First-principles data

| Compound | Symmetry | Method | Cell volume per atom [A^3/atom] |
|---|---|---|---|
| ZrWO5 | Amm2 | LDA | 14 |